Simulation summary

PBEsol+D3 predicts that KAlTe2 in P42/m (remark: doubtful: it includes the strain energy of another functional's geometry) has a relative energy vs. the C2/c polymorph of 82.07 meV per atom.